Computed values

DFT-r2SCAN run on RbKCl2F12 (R-3), -1% biaxial strain in the (11-20) plane (remark: doubtful) finished: orientationally averaged effective hole mass (harmonic average) = 5.584 m_0
DFT-r2SCAN run on tetragonal YbSbO₄ (No. 141) (remark: 4f levels left out) finished: orientationally averaged effective hole mass (harmonic average) = 1.728 m_0, polycrystalline shear modulus in the Voigt-Reuss-Hill approximation = 52.96 GPa, modulus of elasticity (Hill average) = 141.9 GPa, elastic constant C11 = 247.6 GPa, elastic constant C12 = 67.99 GPa
rVV10 run on monoclinic C₈H₂₀AuF₆N₄P (No. 12) (remark: doubtful) finished: orientationally averaged effective hole mass (harmonic average) = 3.596 m_0
MS0 run on rhombohedral BaTl₂Se₂O₈ (No. 166) (remark: doubtful) finished: orientationally averaged effective hole mass (harmonic average) = 3.037 m_0
r²SCAN+rVV10 run on trigonal CaAg₂S₂ (No. 164) finished: orientationally averaged effective hole mass (harmonic average) = 0.478 m_0, optical transition energy (median) = 5.690 eV
rVV10 run on HgInTeI (P3m1) finished: orientationally averaged effective hole mass (harmonic average) = 0.268 m_0, polycrystalline shear modulus in the Voigt-Reuss-Hill approximation = 10.29 GPa, modulus of elasticity (Hill average) = 26.82 GPa, elastic constant C11 = 40.88 GPa, elastic constant C12 = 13.11 GPa
rVV10 run on monoclinic C₉H₉ClO₃ (No. 4), at 1.5 GPa (remark: doubtful: two programs disagree under rVV10) finished: orientationally averaged effective hole mass (harmonic average) = 2.140 m_0
DFT-HSE06 run on rhombohedral AgBC₄PN₃ (No. 160), -1.2% uniaxial strain along [11-20] (remark: doubtful) finished: orientationally averaged effective hole mass (harmonic average) = 2.528 m_0
DFT-PBEsol run on cubic Cs₂SiH₆ (No. 225) finished: orientationally averaged effective hole mass (harmonic average) = 1.742 m_0, polycrystalline shear modulus in the Voigt-Reuss-Hill approximation = 9.56 GPa, modulus of elasticity (Hill average) = 24.66 GPa, elastic constant C11 = 31.28 GPa, elastic constant C12 = 13.67 GPa
AM05 run on tetragonal RbMg₄PAs₂ (No. 123) finished: orientationally averaged effective hole mass (harmonic average) = 0.719 m_0, polycrystalline shear modulus in the Voigt-Reuss-Hill approximation = 15.07 GPa, modulus of elasticity (Hill average) = 37.96 GPa, elastic constant C11 = 82.52 GPa, elastic constant C12 = 13.17 GPa
GAM run on pyrochlore In₂Si₂O₇ finished: orientationally averaged effective hole mass (harmonic average) = 1.800 m_0
r²SCAN+rVV10 run on monoclinic ordered NaLiMg₀.₅Zn₀.₅Te₂ (No. 8) finished: orientationally averaged effective hole mass (harmonic average) = 0.569 m_0